Crystal & Symmetry & Functional & Formation energy per Na atom by the RPA [eV] \\
\hline
SnMgNa$_{2}$ & No. 216 & derived from the RPA on formation and cohesion (on PBEsol's orbitals) & -0.51 \\